Calculated properties

At the HSE06+D3(BJ) level, 3R-MoS₂ [#160] (at 2 GPa) shows a computed lowest direct band-gap energy E_dir of 2.430 eV.
According to HSE06, tetragonal LaYV₂O₈ [#119] (at 9 GPa) has a computed lowest direct band-gap energy E_dir of 4.708 eV.
At the rev-vdW-DF2 level, monoclinic Rb₂HOBr [#11] (-0.5% strain applied along the [001] axis) shows a computed lowest direct band-gap energy E_dir of 3.354 eV.
According to LDA, orthorhombic B₃As₂Sb [#44] (+1.5% strain applied along the [010] axis) has a computed lowest direct band-gap energy E_dir of 1.207 eV.
At the PBEsol level, tetragonal SiTe₂ [#122] (-1.6% strain applied along the [001] axis) shows a computed lowest direct band-gap energy E_dir of 1.280 eV.
At the r2SCAN+D4 level, Cd2SiS4 [I-42m] (+2% uniaxial strain along [100]) shows a computed lowest direct band-gap energy E_dir of 3.007 eV.
According to HSE12s, rhombohedral ordered Sn₀.₂₅Ge₀.₇₅S₀.₅Se₀.₅ [#160] (remark: doubtful: it relaxed to a cell whose proportions differ from the given one's by over 8%) has a computed lowest direct band-gap energy E_dir of 0.603 eV.
According to HSE06, rhombohedral SrAuH₃ [#160] has a computed lowest direct band-gap energy E_dir of 3.127 eV.
At the r2SCAN+rVV10 level, rhombohedral Pb₂SnBr₆ [#166] shows a computed lowest direct band-gap energy E_dir of 2.563 eV.
At the RS-DDH level, tetragonal NaMgAs [#129] shows a computed lowest direct band-gap energy E_dir of 1.790 eV.
At the RS-DDH level, monoclinic MgCd₂SeSTe [#8] (+3% (001) biaxial strain, out-of-plane dimension fixed) shows a computed lowest direct band-gap energy E_dir of 2.016 eV.
At the DD-r2SCANH level, tetragonal ordered Mg₀.₅Zn₀.₅S [#122] (at 4 GPa) shows a computed lowest direct band-gap energy E_dir of 5.065 eV.